Zn$_2$SbV$_3$O$_8$ (R-3m) / PET-OMat-S (machine-learned potential) (remark: not the ground state) / mean atomic volume: 12.1 A^3/atom